First-principles data

| crystal | space group | system | functional | remark | result |
|---|---|---|---|---|---|
| bare TiN(100) | - | surface N atom (bonded to 5 Ti, and to Ga of the adsorbate; level with the adsorbate-free surface's top heavy atom) beside intact adsorbed GaMe3, coverage 0.86 per nm² | r2SCAN on r2SCAN+rVV10 geometries | - | ground-state QTAIM charge of N -1.80 e; final-state Bader charge of N, including the core-hole charge -1.50 e |
| non-crystalline InGaZnO$_{4}$ carrying 6.9 OH per nm² of surface | - | N atom (bonded to 2 C and Si, and to Ga of the surface) of intact adsorbed SiH(NMe2)3, surface concentration Γ = 0.86 nm⁻² | r2SCAN on r2SCAN+rVV10 geometries | one small patch, and a learned potential made the glass; the surface is metastable, as it has a lower form; at best metastable, as a reacted form is lower | ground-state QTAIM charge of N -1.44 e; final-state Bader charge of N, including the core-hole charge -1.29 e; extra electrons in the adsorbate's Bader volumes with the core hole relative to the ground state (overestimate of charge transfer) 0.22 |
| non-crystalline SiO$_{2}$ carrying 4.1 OH per nm² of surface | - | N atom (in C3H10N, which has no bond to the surface; bonded to 2 H and 2 C; donating 2 H bonds to O) of reacted HNEtMe (turned into C3H10N (with H from the slab, with no bond to the surface)), surface concentration Γ = 0.69 nm⁻² | r2SCAN on r2SCAN+rVV10 geometries | one small patch, and a learned potential made the glass; the surface is metastable, as it has a lower form; other products may be lower | ground-state QTAIM charge of N -1.20 e; final-state Bader charge of N, including the core-hole charge -1.20 e; extra electrons in the adsorbate's Bader volumes with the core hole relative to the ground state (overestimate of charge transfer) 0.13 |
| AlN(10-10) with one NH$_{2}$ on each surface Al atom and one H on each surface N atom | - | surface N atom (bonded to 2 H and Al, and to Al of the adsorbate; donating an H bond to N; level with the adsorbate-free surface's top heavy atom) beside the adsorbed product of the step N-H* + N-AlEt2* → (N)2AlEt* + C2H6 (earlier: AlEt3 monomer binds at N-H and loses Et as C2H6), surface concentration Γ = 1.08 nm⁻² | r2SCAN on r2SCAN+rVV10 geometries | the product may have lower forms | ground-state QTAIM charge of N -1.73 e; final-state Bader charge of N, including the core-hole charge -1.48 e |
| pristine p(2×2)-reconstructed Si(100) with buckled dimers | - | N atom (bonded to H and 2 C, and to Si of the surface) of intact adsorbed HNEt2, surface concentration Γ = 0.85 nm⁻² | r2SCAN on r2SCAN+rVV10 geometries | - | ground-state QTAIM charge of N -1.34 e; final-state Bader charge of N, including the core-hole charge -1.30 e; extra electrons in the adsorbate's Bader volumes with the core hole relative to the ground state (overestimate of charge transfer) 0.22 |
| pristine tungsten (110) substrate | - | N atom (bonded to 2 C and Hf, and to W of the surface; one of 3 alike) of intact adsorbed Hf(NMe2)4, surface concentration Γ = 0.88 nm⁻² | r2SCAN on r2SCAN+rVV10 geometries | at best metastable, as a reacted form is lower | ground-state QTAIM charge of N -1.30 e; final-state Bader charge of N, including the core-hole charge -1.22 e; extra electrons in the adsorbate's Bader volumes with the core hole relative to the ground state (overestimate of charge transfer) 0.57; spread of the N 1s initial-state shifts across like atoms (highest minus lowest) 0.22 eV |
| bare C54-TiSi2(001) | - | N atom (in C8H24N4Ta; bonded to 2 C and Ta, and to Ti of the surface; one of 2 alike) of reacted Ta(NMe2)5 (split into C8H24N4Ta (on Si and Ti) and C2H6N (on Ti)), coverage 0.64 per nm² | r2SCAN on r2SCAN+rVV10 geometries | the thin slab distorts; the surface is metastable, as it has a lower form; other products may be lower | ground-state QTAIM charge of N -1.28 e; final-state Bader charge of N, including the core-hole charge -1.21 e; extra electrons in the adsorbate's Bader volumes with the core hole relative to the ground state (overestimate of charge transfer) 0.65 |
| β-Si3N4(0001) with 6.0 NH2 and 6.0 NH per nm² | - | N atom (in F5H5HfN3W; bonded to 3 H and Hf; donating an H bond to F, donating an H bond to N) of the adsorbed product of the step Hf-N-H* + WF6 → Hf-N-WF5* + HF (earlier: HfCl4 binds at N-H and loses Cl as HCl, then NH3 replaces the grafted group's Cl with NH2, releasing HCl (three times)), coverage 0.67 per nm² | r2SCAN on r2SCAN+rVV10 geometries | the product may have lower forms | ground-state QTAIM charge of N -1.31 e; final-state Bader charge of N, including the core-hole charge -1.30 e; extra electrons in the adsorbate's Bader volumes with the core hole relative to the ground state (overestimate of charge transfer) 0.19 |
| h-BN | P63/mmc | vacancy of N, at the measured lattice, charge -1, atom: N with 3 B at 1.43 to 1.48 Å, 2.5 Å from the defect | r2SCAN | the vacancy's electrons may be shared out unevenly | N Bader charge q (ground state) -2.23 e; change in N Bader charge relative to the perfect crystal -0.01 e |
| wurtzite GaN | - | Mg–H complex (Mg$_{\mathrm{Ga}}$–H$_{\mathrm{i}}$), charge 0, atom: N with 3 Ga at 1.91 to 1.92 Å and 1 Mg at 2.02 Å, 2.0 Å from the defect | r2SCAN | - | N Bader charge q (ground state) -1.73 e; change in N Bader charge relative to the perfect crystal -0.12 e |
| hydroxylated m-HfO$_{2}$(-111) slab with 2.3 singly coordinated and 2.3 bridge-bonded OH groups per nm² of surface | - | N atom (in C4H13HfN2O; bonded to 2 C and Hf, and to Hf of the surface; one of 2 alike) of the adsorbed product of the step O-Hf(NMe2)3* + H2O → O-Hf(NMe2)2(OH)* + HNMe2 (earlier: Hf(NMe2)4 binds at O-H and loses NMe2 as HNMe2), surface concentration Γ = 0.76 nm⁻² | r2SCAN on r2SCAN+rVV10 geometries | the product may have lower forms | ground-state QTAIM charge of N -1.30 e; final-state Bader charge of N, including the core-hole charge -1.21 e; extra electrons in the adsorbate's Bader volumes with the core hole relative to the ground state (overestimate of charge transfer) 0.23; spread of the N 1s initial-state shifts across like atoms (highest minus lowest) 0.15 eV |
| clean RuAl(110) surface | - | N atom (in N2; bonded to N, and to Ru of the surface) of reacted N2O (split into N2 (on Ru) and O (on Al and Ru)), surface concentration Γ = 1.00 nm⁻² | r2SCAN on r2SCAN+rVV10 geometries | other products may be lower | ground-state QTAIM charge of N -0.56 e; final-state Bader charge of N, including the core-hole charge -0.80 e; extra electrons in the adsorbate's Bader volumes with the core hole relative to the ground state (overestimate of charge transfer) 0.91 |